Computed values

With r2SCAN, we obtain for yttrium bismuth oxide (Y6BiO12) (#148) an elastic constant (C11) of 249 GPa, an elastic constant (C12) of 118 GPa, an elastic constant (C13) of 95.8 GPa, an elastic constant (C33) of 258 GPa, an elastic constant (C44) of 75.3 GPa and an elastic constant (C14) of -2.9 GPa.

With r2SCAN, we obtain for ScNi2Au (P4/mmm) an elastic constant (C11) of 242 GPa, an elastic constant (C12) of 121 GPa, an elastic constant (C13) of 125 GPa, an elastic constant (C33) of 225 GPa, an elastic constant (C44) of 90.6 GPa and an elastic constant (C66) of 79.7 GPa.

Calculations on C8H6Cl2HgN4 (#13) with r²SCAN+rVV10 yield an elastic constant (C44) of 4.0 GPa, an elastic constant (C55) of 14.9 GPa, an elastic constant (C66) of 2.6 GPa, an elastic constant (C15) of 5.9 GPa, an elastic constant (C25) of 1.1 GPa and an elastic constant (C35) of 2.1 GPa.

With r2SCAN, we obtain for Y2RuPt (P4/mmm) an elastic constant (C11) of 185 GPa, an elastic constant (C12) of 89.7 GPa, an elastic constant (C13) of 88.9 GPa, an elastic constant (C33) of 196 GPa, an elastic constant (C44) of 47.8 GPa and an elastic constant (C66) of 40.1 GPa.